DFT results

According to r²SCAN, CoAg (Pm3̄m, No. 221) has a density of states within about 0.2 eV of the Fermi energy of 1.149 states/eV per atom, an average electron speed at the Fermi level of 3.438 10⁵ m/s, an electron spin polarization in an energy window around EF of -75.39 % and a largest atomic spin magnetic moment of 2.047 μ_B.

At the PBEsol level, hexagonal close-packed Zn (+2% strain applied along the [0001] axis) shows a density of states within about 0.2 eV of the Fermi energy of 0.186 states/eV per atom and a uniaxial stress σ (positive in tension) of 2.395 GPa.

According to PBEsol, TaTiSi2 (Cmmm) (remark: doubtful) has a density of states within about 0.2 eV of the Fermi energy of 0.545 states/eV per atom.

At the PW91 level, epsilon-Ag₃Sn (Pmmn, No. 59) ((010) plane strained biaxially by +0.8%) shows a density of states within about 0.2 eV of the Fermi energy of 0.281 states/eV per atom.

At the r²SCAN level, Fe₃GaN (Pm3̄m, No. 221) shows a density of states within about 0.2 eV of the Fermi energy of 0.725 states/eV per atom.

According to PBE, Heusler MnNi2Ge (Fm-3m) (-3% uniaxial strain along [001]) has a density of states within about 0.2 eV of the Fermi energy of 0.677 states/eV per atom, an average electron speed at the Fermi level of 3.914 10⁵ m/s, an electron spin polarization in an energy window around EF of -25.97 % and a largest atomic spin magnetic moment of 3.257 μ_B.

According to revTPSS, LaNbS₄ (Cm, No. 8) (P = 2 GPa) has a density of states within about 0.2 eV of the Fermi energy of 0.516 states/eV per atom.

According to PBE, Ba₂HfMnO₆ (P4/mmm, No. 123) (constrained to the Ba₂TiMnO₆ lattice) (remark: doubtful) has a density of states within about 0.2 eV of the Fermi energy of 0.139 states/eV per atom and an electron spin polarization in an energy window around EF of 96.69 %.

At the PBE level, Y₄Pd₄AlBi (P4/m, No. 83) (-3% strain applied along the [100] axis) shows a density of states within about 0.2 eV of the Fermi energy of 0.590 states/eV per atom and a uniaxial stress σ (positive in tension) of -2.429 GPa.

At the r²SCAN level, HfTi3Si4 (Pm) shows a density of states within about 0.2 eV of the Fermi energy of 0.270 states/eV per atom.

According to RPBE, ZrVC₂ (R3̄m, No. 166) has a density of states within about 0.2 eV of the Fermi energy of 0.457 states/eV per atom and an average electron speed at the Fermi level of 3.926 10⁵ m/s.

According to r²SCAN, VO2 (P42/mnm) (on the lattice of NbO2) has a density of states within about 0.2 eV of the Fermi energy of 0.388 states/eV per atom, an electron spin polarization in an energy window around EF of 100 % and a largest atomic spin magnetic moment of 1.180 μ_B.

At the PBEsol level, ordered Sn₀.₂Ge₀.₂Si₀.₆ (R3m, No. 160) (+2% biaxial strain in (0001), no Poisson relaxation) shows a density of states within about 0.2 eV of the Fermi energy of 0.058 states/eV per atom, an E_strain of 9.367 meV atom⁻¹ and an average in-plane stress (tensile positive) of 3.229 GPa.

At the PBE+D3 level, CuInTe2 (P4/mmm) shows a density of states within about 0.2 eV of the Fermi energy of 0.489 states/eV per atom, an average electron speed at the Fermi level of 7.391 10⁵ m/s and a structural energy difference relative to the I4̄2d form of 204.6 meV atom⁻¹.

According to LDA, rock-salt TiC (Fm-3m) (at 8 GPa) has a density of states within about 0.2 eV of the Fermi energy of 0.143 states/eV per atom.

At the PBE+D3(BJ) level, CaGe₂ (I4/mmm, No. 139) shows a density of states within about 0.2 eV of the Fermi energy of 0.438 states/eV per atom and an average electron speed at the Fermi level of 8.648 10⁵ m/s.